Computed values

With r²SCAN, we obtain for Ga2LiMg in I4/mmm a width of the energy window where the principal components of Re ε differ in sign of 0.00 eV, a metric chroma (C*) of 6, a lightness in CIE L*a*b* colour space of 89, a CIE a* of 6, a CIE 1976 colour parameter b* of 1 and a lowest principal plasma energy of 7.99 eV. Calculations on CaLiN in P4/nmm with r²SCAN yield a static dielectric constant κ of 25.6. Calculations on PdTe4Y5 in I4/m with r²SCAN yield a width of the energy window where the principal components of Re ε differ in sign of 0.00 eV, a metric chroma (C*) of 2, a lightness in CIE L*a*b* colour space of 60, a CIE a* of 2, a CIE 1976 colour parameter b* of 0.00 and a lowest principal plasma energy of 1.57 eV. With r²SCAN, we obtain for N4RaV2 in I4/mmm a ρ_calc of 6.16 g/cm3 and a cohesive energy of 5.37 eV/atom.